Computed values

| crystal | case | functional | remark | NQCC C_Q for ¹⁷O [MHz] | electric-field-gradient (EFG) asymmetry η |
|---|---|---|---|---|---|
| amorphous InGaZnO4 of low density (5.24 g/cm³) | O atom (bonded to 1 In and 2 Ga; 3.05 Å from the defect) at interstitial H (charge -1; as H on metal; nearest metals Zn at 1.7 Å, Zn at 1.8 Å, In at 3.1 Å, In at 3.4 Å and Zn at 3.7 Å) | DFT-r2SCAN | such values missed their lab check; a learned potential made the glass; the structure isn't a minimum in HSE06; usually not the lowest form at this charge; includes a lasting rearrangement of the glass | 5.14 | 0.67 |